Calculated properties

compound	method	energy from the start [eV]
HfO2: monoclinic HfO2 with 2 O added, in charge state −2, structure e446fa	PBEsol	-0.07
Si: silicon with 1 In and 2 Si added, in charge state +2, structure 913acc	PBEsol	-0.35